DFT results

* Co1 Pt1 Ru1 Si6 in Imm2, biaxial ε∥ = -0.75%, (100) plane: LAK density of states within about 0.2 eV of the Fermi level 0.175 states/eV per atom, energy relative to the unstrained cell 1.709 meV/atom, mean in-plane stress, positive in tension -2.395 GPa
* lead metavanadate in Pnma: PET-OMat-S (machine-learned potential) volume 13.3 Å³/atom